Calculated properties

DFT (r2SCAN) gives a bromine-on-selenium substitution (site 1 of 3) in ordered Sc₂S₀.₅Se₂.₅ (C2/m) (1 out of 15) a lattice constant a of 16.62 Å, a lattice constant b of 3.820 Å, a lattice constant c of 7.739 Å, a mean distance from the doped site to its 4 nearest neighbours of 2.841 Å and a change in volume per atom of 0.112 %.
hybrid DFT (HSE06) predicts that La₃In₂Ga₂ (C2/m) has a density of states within about 0.2 eV of the Fermi level of 0.606 states/eV per atom.
DFT (LDA) predicts that a (101̄1)-oriented Pt₂NiIn₄ surface (R3̄m) (7.2 Å slab) has a work function of 4.30 eV.
r²SCAN+rVV10 gives a neutral antimony-site vacancy (site 2 of 3) in Ga₃AsSb₂ (Pmm2) (pure-element reservoirs, 24-atom supercell) a defect formation energy of 2.98 eV.
r²SCAN+rVV10 predicts that a silicon-on-selenium substitution (site 1 of 3) in HfSe₃ (hafnium triselenide) (P2₁/m) (doped with 8.33% silicon) has a lattice constant a of 5.380 Å, a lattice constant b of 3.645 Å, a lattice constant c of 9.451 Å, a mean distance from the doped site to its nearest neighbour of 2.272 Å and a change in volume per atom of -2.616 %.
HSE06+D3(BJ) gives PtPdTe₃Se (P3m1) a density of states within about 0.2 eV of the Fermi level of 0.382 states/eV per atom.
DFT (LDA) gives the (101) surface of Zr4AuGe (P4/mcc) (4.2 Å film) a density of states within about 0.2 eV of the Fermi level of 1.204 states/eV per atom.
DFT (r2SCAN) predicts that ordered CdS₀.₂Te₀.₈ (C2/m) has a volume of 26.9 Å³ per atom.
hybrid DFT (HSE06) gives NaYSSe (R3m) a lattice constant a of 4.046 Å, a lattice constant c of 20.43 Å, a density of 3.834 g/cm³, a mean distance to the nearest neighbour of 2.833 Å and a shortest distance between two atoms of 2.756 Å.
DFT (LDA) gives a cobalt-on-silver substitution in AgAlS₂ (silver aluminum sulfide) (P3m1) (1 out of 9) (remark: doubtful: it includes the strain energy of another functional's geometry) a substitution energy of 1.50 eV.
DFT (r2SCAN) gives a (101̄0)-oriented Hf₂NbC₃ surface (P3̄m1) (11.1 Å slab) a work function of 3.78 eV.
DFT (LDA) gives Si4C3Ge (Pmn21) a density of states within about 0.4 eV of the Fermi level of 0.126 states/eV per atom.
DFT (PBEsol) predicts that neutral antisite palladium on the gallium sublattice (4-fold site) in ordered SrPd₂Ga₁.₅Al₀.₅ (P4̄m2) (supercell of 40 atoms) has a density of states within about 0.4 eV of the Fermi level of 0.525 states/eV per atom.
MS-PBEl predicts that a (101)-oriented TaSn₂ surface (I4/mcm) (10.8 Å slab) has a work function of 4.23 eV.
hybrid DFT (HSE06) gives Ni₂CuAl₅ (R3m) a density of states within about 0.2 eV of the Fermi level of 0.273 states/eV per atom.
DFT (PBEsol) predicts that a neutral germanium-site vacancy (4-fold site) in TiCoGe₂ (P4/nmm) (pure-element reservoirs, 32-atom supercell) has a defect formation energy of 2.78 eV.